an optimally tuned hybrid (PBE-based) gives TiSn$_2$O$_6$ (#136) a tuned share of exact exchange at short range of 23.8 % and a spread of the Wannier function that it's tuned on of 0.94 Å².

HSE06 hybrid DFT gives Cd$_6$PtO$_8$ (#225) a calculated least direct gap of 1.14 eV and a calculated band gap with spin-orbit coupling of 0.96 eV.

r2SCAN meta-GGA gives Y2HgO4 (P-3m1) (temperature: 300) a lattice thermal conductivity in its best direction at 300 K by the Boltzmann equation in r2SCAN of 6.60 W/(m K), a mean lattice thermal conductivity with one isotope of each element at 300 K by the Boltzmann equation in r2SCAN of 6.51 W/(m K), a share of the heat-carrying phonons' scattering that is by four-phonon collisions at 300 K by the Boltzmann equation in r2SCAN of 5.8 %, a free path beyond which half of the heat is carried at 300 K by the Boltzmann equation in r2SCAN of 49.0 nm, a lattice thermal conductivity along a at 300 K by the Boltzmann equation in r2SCAN of 6.60 W/(m K) and a lattice thermal conductivity along b at 300 K by the Boltzmann equation in r2SCAN of 6.60 W/(m K).

r2SCAN meta-GGA gives Na2SiSe3 (Cmc21) a formation energy of -0.98 eV per atom.

TASK predicts that lutetium tellurate (Lu$_2$TeO$_6$) (#136) has a calculated excess of the least direct gap over the band gap in TASK of 0.09 eV.

r2SCAN meta-GGA gives the (101) facet of ZrIn (#123) a surface energy of 1.34 J/m².

r2SCAN+rVV10 gives Sc$_5$Tl$_2$Bi$_2$ (#64) a bulk modulus of 71 GPa.

r2SCAN meta-GGA predicts that the (10$\bar{1}$1) facet of Hf$_2$ZrN (#194) has a surface energy of 1.94 J/m².

r2SCAN meta-GGA gives hexagonal YGaO$_3$ (#185) a density of 5.58 g/cm³, an energy above competing phases of 38 meV/atom and a cohesive energy of 6.09 eV/atom.

r2SCAN meta-GGA predicts that the (001) facet of lithium triniobate (LiNb$_3$O$_8$) (#14) has a surface energy of 0.74 J/m².

r2SCAN meta-GGA gives ScCoP (#62) a formation energy of -1.15 eV per atom.

GGA-PBEsol predicts that Tm$_4$BS$_3$ (#166) (remark: 4f moments left out; the magnetic order is undecided) has a net magnetic moment of 0.05 μB per atom.